{"formula": "regular C-C bond site near the 4H-SiC/SiO2 interface (polar (0001)/(000-1) faces, model 4)", "case": "1.1 Å into the 4H-SiC from interface 1, the Si face, (0001), of 4H-SiC against SiO2, at a site bonded to 1 C + 3 Si", "xc": "r²SCAN", "remark": "one site in one model; one charge is only metastable; the same calculation in HSE06 missed its lab check", "transition level above valence band of 4H-SiC (0/-1) [eV]": 3.75}